PET-MAD-S 1.6 (machine-learned potential) run on tetragonal ordered Mg0.625Zn0.375O (I4/mmm) finished: excess enthalpy over a mechanical mixture of Fm-3m ZnO and Fm-3m MgO = -3.682 meV/atom
MACE-MPA-0+D3(BJ) (machine-learned potential) run on cubic ordered Mg0.75Zn0.25O (Pm-3m) finished: excess enthalpy over a mechanical mixture of Fm-3m ZnO and Fm-3m MgO = -5.295 meV/atom
MACE-MPA-0+D3(BJ) (machine-learned potential) run on tetragonal ordered Mg0.5Zn0.5O (P4/mmm) finished: excess enthalpy over a mechanical mixture of Fm-3m ZnO and Fm-3m MgO = -6.519 meV/atom